Calculated properties

BLYP gives YSc2N3 (I4/mmm) (+2.4% biaxial strain in the (001) plane, other dimensions held) an energy relative to the unstrained cell of 16.71 meV/atom and a mean in-plane stress, positive in tension of 8.328 GPa.

DFT-PBEsol gives tantalum niobium carbide (Ta4Nb3C7) (R-3m, #166) ((0001) biaxial strain, ε = +3%) a strain normal to the (0001) plane of -2.164 %.